## Ba8PdPt2In in P2/m
r2SCAN meta-GGA results
stiffness coefficient c44: 8.4 GPa
stiffness coefficient c55: 12.6 GPa
stiffness coefficient c66: 8.4 GPa
stiffness coefficient c15: 0.5 GPa
stiffness coefficient c25: 2.9 GPa
stiffness coefficient c35: 0.8 GPa

## Mg4HfZn5 in P4/mmm
r2SCAN meta-GGA results
average Bader volume of Mg: 6.3 Å³
average Bader volume of Hf: 17.1 Å³
average Bader volume of Zn: 26.1 Å³

## CaMg4Ag2 in P4_2/mnm
r2SCAN meta-GGA results
absorption cross section per unit volume of a small sphere in water from 400 to 700 nm: 16 μm²/μm³
absorption cross section per unit volume of a small sphere in water from 700 to 1350 nm: 3.1 μm²/μm³

## V3Mo3B4 in Amm2
r2SCAN meta-GGA results
reflectivity at 450 nm: 50 %
reflectivity at 550 nm: 55 %
reflectivity at 633 nm: 59 %
reflectivity at 650 nm: 59 %